1. the reaction HCOOH* → COOH* + H* on Ru(0001) precovered with 1.9 chd per nm², 1.59 nm² cell, chd: 1,3-cyclohexadiene: RPBE//rev-vdW-DF2 reaction barrier measured from the adsorbed reactant 0.48 eV, reverse activation barrier from the separately adsorbed products 1.16 eV
2. clean TiN(100) slab, N atom (bonded to 2 C and Sn; N-C 1.44 Å, N-Sn 2.02 Å) of intact adsorbed Sn(NMe2)4, coverage 0.86 × 10¹⁴ cm⁻²: r2SCAN ΔSCF on r2SCAN+rVV10 geometries (remark: its lab check passed, but had no case like this; at best metastable, as a reacted form is lower) N 1s core-level shift excluding final-state screening, relative to the same line of the substrate 0.74 eV
3. GaP, complex formed by gallium-site zinc and gallium-site cadmium, lowest-energy structure taken separately for each charge: hybrid DFT (HSE06) (remark: the pair may not be bound; not checked against measurements) thermodynamic transition level ε(-1/-2) relative to the valence band maximum at a hydrostatic volumetric strain of -1.5% 0.510 eV, thermodynamic transition level ε(-1/-2) relative to the valence band maximum at a hydrostatic volumetric strain of +1.5% 0.501 eV, charge transition level ε(-1/-2) relative to the VBM at -2% biaxial strain in the (001) plane, most favorable defect orientation 0.510 eV, charge transition level ε(-1/-2) relative to the VBM at +2% biaxial strain in the (001) plane, most favorable defect orientation 0.407 eV, (-1/-2) charge transition level above the VBM at -1% strain under uniaxial stress along [110], most favorable defect orientation 0.503 eV, (-1/-2) charge transition level above the VBM at +1% strain under uniaxial stress along [110], most favorable defect orientation 0.487 eV
4. Al(N(CH3)2)(iPr-amd) adsorbed on Al-terminated Ni2Al3(10-11), iPr-amd: N,N'-diisopropylacetamidinate: rev-vdW-DF2 (remark: this method missed its lab check) formation energy relative to Al(s), CH4(g), NH3(g) and H2(g) 5.18 eV
5. aminated m-HfO2(001) with 3.8 NH2 and 3.8 OH per nm², all in bridging positions, recoil ejection of H from the surface, H coordinated to 1 O of the surface and sitting 1.39 Å below the top atom, one run after a 6.002 eV kick straight out along the normal, lateral cell area 1.06 nm², 0 K: r2SCAN molecular dynamics maximum restoring force F_max on H 4.76 eV/Å, outward z-displacement of H at max. force 0.88 Å, θ_exit (from the surface normal, as the H comes clear) 59 degrees, kinetic energy of H parallel to the surface at the moment of escape 0.46 eV, slab kinetic energy as the H atom clears the surface 0.26 eV, maximum atomic displacement in the slab as the H atom clears the surface 0.32 Å
6. trimethylsilylated α-cristobalite SiO2(101) with 2.4 OSiMe3 and 2.4 OH per nm², etch step (*O)Si(CH3)3 + HF(g) + MeOH(g) → (*O)SiF(CH3)2 + CH3OH(g) + CH4(g) (HF replacing CH3, with MeOH as the proton's relay), 1.63 nm² surface cell: rev-vdW-DF2//r2SCAN+rVV10 (remark: not checked against measurements) E_ads of both molecules together before reaction (negative if bound) -1.27 eV, reaction energy from the separated reactants to the separated products -1.73 eV, ΔE_rxn (separated reactants → separated products, most favourable site found) -1.96 eV, reaction energy from the separated reactants to the adsorbed products, before desorption -2.60 eV
7. O vacancy with 2 Y substituting for 2 adjacent Hf near the monoclinic HfO2(001)/amorphous SiO2 interface, z = 0.2 Å into m-HfO2, with z = 0 at interface 1: hybrid DFT (HSE06) (remark: one site in one model; the defect moves or rebonds away from this site; involves a charge at which the stack's own anions bond to each other; this method missed its lab check) ε(+2/0) − E_VBM (monoclinic HfO2) 0.66 eV
8. volume diffusion of Pt in fcc Rh: DFT (r2SCAN) (remark: this method missed its lab check) migration energy of the Pt–vacancy pair on Rh sites 1.91 eV